With SevenNet-l3i5 (machine-learned potential), we obtain for tetragonal Ta2WNi in P4/mmm a heat of formation of -0.20 eV/atom.
Calculations on triclinic BaAgO4 in P-1 with r2SCAN yield a heat of formation of -1.04 eV/atom.
With r2SCAN-L, we obtain for tetragonal Zn3Al2 in I4/mmm (remark: doubtful: it includes the strain energy of another functional's geometry) a heat of formation of 0.04 eV/atom.
Calculations on rhombohedral SnPb3SSe3 in R3m with r2SCAN yield a heat of formation of -0.61 eV/atom.
Calculations on orthorhombic Sn3MgO4 in Amm2 with MACE-MPA-0 (machine-learned potential) (remark: doubtful: it includes the strain energy of another functional's geometry) yield a heat of formation of -1.64 eV/atom.
With rSCAN, we obtain for hexagonal Nb2CuAg3 in P-6m2 (remark: doubtful: it includes the strain energy of another functional's geometry) a heat of formation of 0.21 eV/atom.
With WC, we obtain for SrZn2Al2 in P4/mmm a heat of formation of -0.27 eV/atom.
Calculations on tetragonal TiNiSb in P4/nmm with RPA@r2SCAN yield a heat of formation of -0.48 eV/atom.